Computed values

TaTe5 in No. 63
functional: Meep, on r2SCAN
wire-grid polarizer extinction ratio at 365 nm: 25.2 dB
WGP transmittance at 365 nm: 65 %

Ge3MoO6 in No. 15
functional: r2SCAN+rVV10
average volume per atom: 15.2 A^3/atom